Calculated properties

clean, distorted cubic TaN(100) surface, surface Ta atom (bonded to 5 N, and to Si of the adsorbate; 0.6 Å below the adsorbate-free surface's top heavy atom) beside intact adsorbed SiCl4, adsorbed at a surface density of 0.65 × 10¹⁴ per cm²; RPBE ΔSCF on r2SCAN+rVV10 geometries (remark: its lab check passed, but had no case like this; the thin slab distorts; the surface is metastable, as it has a lower form; partly dissociated, with a bond stretched by over 18%; the slab is probably too thin, so it may be 0.4 eV off; its calibration, in a metal, may not carry over; at best metastable, as a reacted form is lower); Ta 4f7/2 BE (vs. EF, one-point calibration to experiment) 23.73 eV